Computed values

Compound & Case & Theory & Remark & Result \\
\hline
Mo (110), bare & MoO2Cl2 adsorbed on a full inhibitor layer of (dimethylamino)trimethylsilane (bound by SiMe3(NMe2) → SiC5H14N* + ½ H2; 2.0 per nm²), less one molecule per cell,, 1.54 nm² supercell & transition-state theory on optB88-vdW//r2SCAN+rVV10 & not checked against measurements; with estimated vibrations & Arrhenius E$_a$ for molecular desorption at 400 °C 4.95 eV; log10[k$_{des}$,mol (s⁻¹)] at 250 °C -29.6; log10[k$_{des}$,mol (s⁻¹)] at 400 °C -18.9; log10[k$_{des}$,mol (s⁻¹)] at 550 °C -12.2 \\
methylated amorphous SiO$_2$ with 2.8 Si-CH$_3$/nm² and 1.4 OH/nm² (model of SiOCH) & bis(ethylcyclopentadienyl)ruthenium adsorbed on a full inhibitor layer of butylphosphonic acid (bound by BuPO3H2 + OH* → PC4H10O3* + H2O; 0.7 per nm²), 1.45 nm² supercell & transition-state theory on ωB97M-V//r2SCAN+rVV10 & not checked against measurements; one patch of a glass that a learned potential made; the slab may have a lower form; with estimated vibrations & Arrhenius E$_a$ for molecular desorption at 250 °C 0.85 eV; log10[k$_{des}$,mol (s⁻¹)] at 150 °C 8.1; log10[k$_{des}$,mol (s⁻¹)] at 250 °C 10.0; log10[k$_{des}$,mol (s⁻¹)] at 350 °C 11.3 \\
Pt (111), bare & aniline adsorbed, 1.07 nm² supercell & transition-state theory on optB88-vdW//r2SCAN+rVV10 & not checked against measurements; its electronic state is in doubt & Arrhenius E$_a$ for molecular desorption at 250 °C 1.95 eV; log10[k$_{des}$,mol (s⁻¹)] at 150 °C -3.5; log10[k$_{des}$,mol (s⁻¹)] at 250 °C 0.9; log10[k$_{des}$,mol (s⁻¹)] at 350 °C 3.9; log10[k$_{des}$,mol (s⁻¹)] at 450 °C 6.1 \\
a-HfO$_2$ slab with 6.7 surface OH per nm² & bis(ethylcyclopentadienyl)ruthenium adsorbed on a full inhibitor layer of (dimethylamino)trimethylsilane (bound by SiMe3(NMe2) + H* → SiC3H9* + C2H7N; 2.5 per nm²), less one molecule per cell,, 1.19 nm² supercell & transition-state theory on rev-vdW-DF2//r2SCAN+rVV10 & not checked against measurements; one patch of a glass that a learned potential made; with estimated vibrations & Arrhenius E$_a$ for molecular desorption at 250 °C 0.80 eV; log10[k$_{des}$,mol (s⁻¹)] at 150 °C 8.7; log10[k$_{des}$,mol (s⁻¹)] at 250 °C 10.6; log10[k$_{des}$,mol (s⁻¹)] at 350 °C 11.8 \\
a-Al$_2$O$_3$ slab with 7.2 surface OH per nm² & isopropoxodimethylaluminium adsorbed on a full inhibitor layer of (dimethylamino)trimethylsilane (bound by SiMe3(NMe2) + H* → SiC3H9* + C2H7N; 2.7 per nm²), less one molecule per cell,, 1.11 nm² supercell & transition-state theory on HSE06-D3(BJ)//r2SCAN+rVV10 & not checked against measurements; one patch of a glass that a learned potential made; the slab has a lower form; with estimated vibrations & Arrhenius E$_a$ for molecular desorption at 250 °C 2.25 eV; log10[k$_{des}$,mol (s⁻¹)] at 150 °C -6.2; log10[k$_{des}$,mol (s⁻¹)] at 250 °C -1.1; log10[k$_{des}$,mol (s⁻¹)] at 350 °C 2.4 \\
hydroxylated m-ZrO$_2$($\bar{1}$11) with 4.5 bridging OH/nm² & tricarbonyl(trimethylenemethane)ruthenium adsorbed on a full inhibitor layer of trimethoxy(propyl)silane (bound by Si(nPr)(OMe)3 + H* → SiC5H13O2* + CH4O; 2.3 per nm²), less one molecule per cell,, 1.33 nm² supercell & transition-state theory on ωB97M-V//r2SCAN+rVV10 & not checked against measurements; with estimated vibrations & Arrhenius E$_a$ for molecular desorption at 250 °C 1.16 eV; log10[k$_{des}$,mol (s⁻¹)] at 150 °C 3.0; log10[k$_{des}$,mol (s⁻¹)] at 250 °C 5.7; log10[k$_{des}$,mol (s⁻¹)] at 350 °C 7.4 \\
Ru (0001), bare & (cyclopentadienyl)tris(dimethylamido)hafnium adsorbed on a full inhibitor layer of iodoethane (bound by EtI → C2H4* + I* + ½ H2; 2.5 per nm²), 1.57 nm² supercell & transition-state theory on rev-vdW-DF2//r2SCAN+rVV10 & not checked against measurements; with estimated vibrations & Arrhenius E$_a$ for molecular desorption at 250 °C 0.63 eV; log10[k$_{des}$,mol (s⁻¹)] at 150 °C 11.5; log10[k$_{des}$,mol (s⁻¹)] at 250 °C 13.0 \\
W (110), bare & MoCl5 adsorbed on a full inhibitor layer of pyridine (bound by pyridine → C5H4N* + ½ H2; 4.7 per nm²), less one molecule per cell,, 1.48 nm² supercell & transition-state theory on rev-vdW-DF2//r2SCAN+rVV10 & not checked against measurements; the inhibitors move aside, over an unknown barrier; with estimated vibrations & Arrhenius E$_a$ for molecular desorption at 400 °C 4.10 eV; log10[k$_{des}$,mol (s⁻¹)] at 250 °C -20.8; log10[k$_{des}$,mol (s⁻¹)] at 400 °C -12.0; log10[k$_{des}$,mol (s⁻¹)] at 550 °C -6.4 \\
bare C54-TiSi$_2$(001) slab & HfI4 adsorbed, 1.57 nm² supercell & transition-state theory on r2SCAN+rVV10 & not checked against measurements; the slab has a lower form & Arrhenius E$_a$ for molecular desorption at 250 °C 4.73 eV; log10(A$_{des}$ / s⁻¹) for molecular desorption at 250 °C 18.7; log10[k$_{des}$,mol (s⁻¹)] at 150 °C -37.6; log10[k$_{des}$,mol (s⁻¹)] at 250 °C -26.8; log10[k$_{des}$,mol (s⁻¹)] at 350 °C -19.5; log10[k$_{des}$,mol (s⁻¹)] at 450 °C -14.3 \\
clean TiN(100) & MoOF4 adsorbed on a full inhibitor layer of acetic acid (bound by AcOH → C2H3O2* + ½ H2; 5.6 per nm²), 1.78 nm² supercell & transition-state theory on optB88-vdW//r2SCAN+rVV10 & not checked against measurements; each molecule is taken to wait as the bound ion; its electronic state is in doubt; the adsorbed precursor is ionized, so this holds only at about one per cell; with estimated vibrations & Arrhenius E$_a$ for molecular desorption at 400 °C 1.12 eV; log10[k$_{des}$,mol (s⁻¹)] at 250 °C 5.1; log10[k$_{des}$,mol (s⁻¹)] at 400 °C 7.5; log10[k$_{des}$,mol (s⁻¹)] at 550 °C 9.0 \\
amorphous Si$_3$N$_4$ with 4.3 NH$_2$ and 4.3 NH per 100 Å² of surface & RuO4 adsorbed on a full inhibitor layer of HCOOH (bound by HCOOH + NH2* → CHO2* + NH3; 4.3 per nm²), 1.16 nm² supercell & transition-state theory on rev-vdW-DF2//r2SCAN+rVV10 & not checked against measurements; one patch of a glass that a learned potential made; the slab has a lower form; with estimated vibrations & Arrhenius E$_a$ for molecular desorption at 250 °C 0.33 eV; log10[k$_{des}$,mol (s⁻¹)] at 150 °C 11.5; log10[k$_{des}$,mol (s⁻¹)] at 250 °C 12.2; log10[k$_{des}$,mol (s⁻¹)] at 350 °C 12.7 \\
amorphous RuO$_2$ film on Ru(0001) bearing 3.8 OH/nm² (model of the native oxide on Ru) & tricarbonyl(trimethylenemethane)ruthenium adsorbed on a full inhibitor layer of butanethiol (bound by BuSH + OH* → C4H9S* + H2O; 3.8 per nm²), less one molecule per cell,, 1.57 nm² supercell & transition-state theory on optB88-vdW//r2SCAN+rVV10 & not checked against measurements; its electronic state is in doubt; one patch of a glass that a learned potential made; the reference layer relaxed to a lower form; with estimated vibrations & Arrhenius E$_a$ for molecular desorption at 250 °C 0.61 eV; log10[k$_{des}$,mol (s⁻¹)] at 150 °C 10.2; log10[k$_{des}$,mol (s⁻¹)] at 250 °C 11.7; log10[k$_{des}$,mol (s⁻¹)] at 350 °C 12.6 \\
bare Cu(111) & bis(cyclopentadienyl)cobalt adsorbed on a full inhibitor layer of butanethiol (bound by BuSH → C4H9S* + ½ H2; 6.1 per nm²), less one molecule per cell,, 1.48 nm² cell & transition-state theory on optB88-vdW//r2SCAN+rVV10 & not checked against measurements; with estimated vibrations & Arrhenius E$_a$ for molecular desorption at 250 °C 0.58 eV; log10[k$_{des}$,mol (s⁻¹)] at 150 °C 9.5; log10[k$_{des}$,mol (s⁻¹)] at 250 °C 10.8; log10[k$_{des}$,mol (s⁻¹)] at 350 °C 11.7 \\
Cu2O(100) with 5.6 bridging OH per nm² (a model of copper's native oxide) & MoCl5 adsorbed on a full inhibitor layer of acetylacetone (enol) (bound by Hacac + OH* → C5H7O2* + H2O; 2.8 per nm²), less one molecule per cell,, 1.43 nm² cell & transition-state theory on HSE06-D3(BJ)//r2SCAN+rVV10 & not checked against measurements; with estimated vibrations & Arrhenius E$_a$ for molecular desorption at 400 °C 2.41 eV; log10[k$_{des}$,mol (s⁻¹)] at 250 °C -6.4; log10[k$_{des}$,mol (s⁻¹)] at 400 °C -1.2; log10[k$_{des}$,mol (s⁻¹)] at 550 °C 2.1 \\